Calculated properties

PBE predicts that CrMo2W3N6 (space group C2/m, no. 12) ((001) biaxial strain, ε_∥ = +2.4%, ε_⊥ = 0) has a density of states within about 0.4 eV of the Fermi level of 0.474 states/eV per atom, a spin polarisation near the Fermi level of 13.14 %, a largest spin moment on one atom of 2.216 μB, an energy relative to the unstrained cell of 27.77 meV/atom and a mean in-plane stress, positive in tension of 17.71 GPa.

r²SCAN+rVV10 predicts that ScNb2VB4 (space group Pm) has a density of states within about 0.4 eV of the Fermi level of 0.419 states/eV per atom.

r2SCAN predicts that Cr2WB3 (space group Amm2, no. 38) has a density of states within about 0.4 eV of the Fermi level of 0.559 states/eV per atom.

PBEsol gives Sn3CuAu2 (space group C2/m, no. 12) (+1.5% equibiaxial strain in (001)) a density of states within about 0.4 eV of the Fermi level of 0.389 states/eV per atom.

PBE gives HfZr3Ti2N6 (space group P-3m1) a density of states within about 0.4 eV of the Fermi level of 0.343 states/eV per atom.

PBEsol predicts that Nb2CrCo3 (space group P63/mmc) has a density of states within about 0.4 eV of the Fermi level of 1.234 states/eV per atom.

PBE+D3(BJ) predicts that WReMoNbS8 (space group Pmm2, no. 25) (-2% equibiaxial strain in (010)) has a density of states within about 0.4 eV of the Fermi level of 0.361 states/eV per atom, an energy relative to the unstrained cell of 10.57 meV/atom and a mean in-plane stress, positive in tension of -4.846 GPa.

PBEsol predicts that RuTiO4 (space group P21/c, no. 14) (under 10 GPa pressure) has a density of states within about 0.4 eV of the Fermi level of 0.632 states/eV per atom, a spin polarisation near the Fermi level of -11.15 % and a largest spin moment on one atom of 0.281 μB.

rev-vdW-DF2 gives HfIr3Rh3As4 (space group Amm2) a density of states within about 0.4 eV of the Fermi level of 0.513 states/eV per atom.

PBEsol predicts that Ti2WHfO8 (space group Pm, no. 6) (-1.5% [100] uniaxial strain) has a density of states within about 0.4 eV of the Fermi level of 0.474 states/eV per atom, an energy relative to the unstrained cell of 1.089 meV/atom and a uniaxial stress, positive in tension of -1.855 GPa.

rSCAN predicts that Cr4Nb4CN3 (space group Amm2, no. 38) (strained +2.25% in shear between [100] and [010]) has a density of states within about 0.4 eV of the Fermi level of 0.395 states/eV per atom, an energy relative to the unstrained cell of 5.034 meV/atom and a shear stress of 6.287 GPa.

optB88-vdW gives Mn3ZnMgLiO8 (space group R3m, no. 160) a density of states within about 0.4 eV of the Fermi level of 0.232 states/eV per atom, a spin polarisation near the Fermi level of -91.77 % and a largest spin moment on one atom of 2.421 μB.

vdW-DF2 predicts that ZnMn2S3 (space group C2/m, no. 12) (Immm ordering) (remark: not the ground state) has a density of states within about 0.4 eV of the Fermi level of 0.525 states/eV per atom, a spin polarisation near the Fermi level of -18.64 % and a largest spin moment on one atom of 4.130 μB.

PBEsol gives Re2BiCsO8 (space group P-3m1, no. 164) a density of states within about 0.4 eV of the Fermi level of 0.468 states/eV per atom.

LDA predicts that V2Ti3Si3 (space group P63/mcm, no. 193) has a density of states within about 0.4 eV of the Fermi level of 0.692 states/eV per atom.

PBEsol gives Cr4FeMnS8 (space group F-43m, no. 216) (remark: not the ground state; doubtful: the average over energy may be far from the value at the Fermi level itself, and can even change the other way) a density of states within about 0.4 eV of the Fermi level of 0.513 states/eV per atom and a spin polarisation near the Fermi level of -21.38 %.

PBE gives TaNbN2 (space group P-6) (+1% uniaxial strain along [0001]) a density of states within about 0.4 eV of the Fermi level of 0.139 states/eV per atom, an energy relative to the unstrained cell of 2.068 meV/atom and a uniaxial stress, positive in tension of 5.408 GPa.

PBEsol predicts that NiFeMn (space group Fmm2, no. 42) has a density of states within about 0.4 eV of the Fermi level of 1.350 states/eV per atom and a largest spin moment on one atom of 1.937 μB.

PBEsol predicts that WGeSi (space group Ibam, no. 72) (+2.4% [010] uniaxial strain) has a density of states within about 0.4 eV of the Fermi level of 0.196 states/eV per atom, an energy relative to the unstrained cell of 9.986 meV/atom and a uniaxial stress, positive in tension of 9.359 GPa.

LDA gives MoTaSe4 (space group P-3m1, no. 164) (+1.5% equibiaxial strain in (0001)) (remark: doubtful) a density of states within about 0.4 eV of the Fermi level of 0.356 states/eV per atom.

PBE+D4 gives klockmannite CuSe (space group P63/mmc) (+3% biaxial strain in the (0001) plane, other dimensions held) a density of states within about 0.4 eV of the Fermi level of 0.399 states/eV per atom.

LDA predicts that V3Na2S6Te (space group P-62m, no. 189) has a density of states within about 0.4 eV of the Fermi level of 0.388 states/eV per atom.

SCC-DFTB (tight binding) predicts that Si (space group Pm-3m, no. 221) (under 10 GPa pressure) has a density of states within about 0.4 eV of the Fermi level of 0.467 states/eV per atom.

rev-vdW-DF2 gives ordered TaMoS0.5Se3.5 (space group P3m1, no. 156) a density of states within about 0.4 eV of the Fermi level of 0.356 states/eV per atom.